crystal & space group & system & method & result & measured \\
\hline
germanium disulphide-II & - & (110) in-plane biaxial strain of -1% & DFT (LDA) & hole mass (harmonic mean over directions) 0.510 m_e; energy relative to the unstrained cell 0.815 meV/atom; mean in-plane stress, positive in tension -0.603 GPa & - \\
Ba3ZrSn2O9 & P-3m1 & on the lattice of Sr3ZrSn2O9 & DFT-r2SCAN & computed band gap 4.14 eV & - \\
zinc monoselenide & P6₃mc & with the lattice vectors of ZnS & DFT-PBE & bulk modulus 108 GPa & unstrained ZnSe (zincblende, F-43m): bulk modulus = 62 GPa (ultrasonic) \\
MgSnN2 & P3m1 & - & PET-OMat-S+D3(BJ) (machine-learned potential) & lowest optical phonon at the zone centre (negative if imaginary) 127.6 cm⁻¹ & - \\
LaTeF & P4/nmm & - & PET-MAD-S 1.6 (machine-learned potential) & formation energy -3.07 eV per atom & - \\
ordered Ge₀.₅Si₀.₅O₂ & Cmmm & - & LDA+U & volume 8.4 Å³ per atom & - \\
ordered Ge₁.₅Si₁.₅N₄ & C2 & sheared by +1.5% between the [010] and [001] axes & DFT-PBE & electron effective mass 0.40 electron masses & - \\
Mg₂SnSiO₆ & R3 & - & SevenNet-0 (machine-learned potential) & formation energy -2.38 eV per atom & - \\